Computed values

With ωB97M-V/SMD//B3LYP-D4, we obtain for the first intermediate in the aqueous cleavage of the Si-Si bond of Si(OSiH3)3-SiH3 (a cluster model of silicon under its native oxide) by water (3 further explicit waters, in pure water, associative path; at this point: adduct) a Si-Si Wiberg bond order (bond to the leaving group) of 0.86, an intrinsic atomic orbital (IAO) charge on the Si center of 1.51 e and an IAO charge on the leaving Si of 0.27 e. With DD-RSH-CAM, we obtain for the C interstitial in ferroelectric LiO3Ta in R3c (remark: a lower state may be missing; this method missed its lab check) a (4+/0) CTL above the VBM of 4.71 eV and a (4+/0) CTL below the CBM of 1.91 eV. With ωB97M-V//r2SCAN+rVV10, we obtain for NH3/Si(111)-(2×2) adatom/rest-atom reconstruction (bare) (non-dissociative adsorption, θ = 0.65 nm⁻²) (remark: the same calculation in r2SCAN+rVV10 missed its lab check) a binding energy to the surface (negative if bound) of -1.02 eV. Calculations on Ti at the coincidence interface of Ir(111) with Ti-terminated TiN(111) (one solute atom per 1.02 nm², matched at 16:13 surface cells, rotated by 13.9°, TiN strained by 0.8% and 0.8%) with r2SCAN meta-GGA (remark: this method missed its lab check; an idealized interface, with no sites tried inside the TiN; the conductor would break within itself first) yield a ΔW_sep per solute atom (Rice-Wang), solute on the TiN fracture surface, negative for embrittlement of 3.28 eV and an areal change in work of separation caused by the solute (negative if embrittling), solute on the TiN fracture surface of 0.51 J/m^2. With DFT-LDA, we obtain for wurtzite AlN alloyed with Mg and Ta at 16.7% and 8.33% of the cation sites, respectively (stress-free, one Al36Mg8Ta4N48 SQS, homogeneous ferroelectric reversal along the path through the layered-hexagonal nonpolar reference) (remark: the same calculation in r2SCAN+rVV10 missed its lab check; real films switch at far lower fields) an Ec (intrinsic, max. path slope, forward) of 17.0 MV/cm and a backward intrinsic coercive field (maximum-slope estimate from the switching path) of 15.8 MV/cm. Calculations on an In atom (bonded to 4 O; to 5 O without the defect; 2.37 Å from the defect) at an O vacancy holding two H (charge +2; as one H on metal and a hydroxyl; the missing O was bonded to 2 In and 1 Ga; nearest metals Ga at 1.7 Å, In at 2.0 Å, In at 2.4 Å, Ga at 3.3 Å and Zn at 3.8 Å) in amorphous InGaZnO4 of low density (4.75 g/cm³) with HSE06 on r2SCAN geometries (remark: such values missed their lab check, which had only other elements; a learned potential made the glass) yield a quadrupole coupling constant C_Q of ¹¹⁵In of -441 MHz. Calculations on (111) cleavage through a layer of substitutional Os on Al sites in Al in Fm-3m (Os coverage 3.63 atoms nm⁻² or 1 per 4 primitive 1×1 cells, no net cell charge, cleavage through a 2.30 Å interlayer gap) with r2SCAN meta-GGA (remark: this method missed its lab check) yield a change in relaxed work of separation per Os atom (bulk-to-surface segregation energy, negative if embrittling) of 0.48 eV and a relative change in relaxed work of separation with respect to the pure crystal of 14.8 %. Calculations on the gas-phase reaction ScBr3 + H2O → ScBr2(OH) + HBr with r2SCAN-D4//PBE0-D3(BJ) (remark: not checked against measurements) yield a ΔrH(298 K) of 27.4 kJ mol⁻¹.